Computed values

- MoAgNi2 [I-4m2]: AM05 calculated E_gap 0.00 eV
- Rb2TiCl4Br2 [I4/mmm]: DD-RSH-CAM calculated E_gap 5.12 eV
- ZrPtNiZn [I-4m2]: HSEsol calculated E_gap 0.00 eV
- NiAuPb2 [P-3m1], -3.6% biaxial strain in the (10-10) plane, other dimensions held: N12-SX calculated E_gap 0.00 eV
- ordered In0.5Ga0.25Al0.25P [I-4]: r2SCAN0 calculated E_gap 3.15 eV; vs experiment: In0.5Ga0.25Al0.25P (alloy, F-43m): band gap 2.25 eV (disordered alloy, at direct-indirect crossover composition)
- ScGe [Pnma]: DFT-LDA calculated E_gap 0.00 eV
- GaAl5Sb5As [Cm]: HSE calculated E_gap 1.50 eV
- HfSi2GeO8 [Cmm2]: TPSSh calculated E_gap 3.95 eV